Crystal & System & Method & Calculated smallest direct gap [eV] \\
\hline
PbBi$_2$Te$_4$ & isolated sheet & HSEsol & 1.568 \\
aragonite (CaCO$_3$) & - & HSE06@PBE & 6.290 \\